Computed values

FeNi₉In₂ intermetallic (P4/mmm) by DFT-r2SCAN -> computed band gap 0.00 eV
Ti8Ge2C3N3 (P-3m1) by DFT-r2SCAN -> n(Ti 3d) per atom summed over filled states 2.7, occupied Ti 3d band centre relative to E_F -3.28 eV, n(Ge 4s) per atom summed over filled states 1.5, occupied Ge 4s band centre relative to E_F -9.01 eV, n(Ge 4p) per atom summed over filled states 2.9, occupied Ge 4p band centre relative to E_F -3.54 eV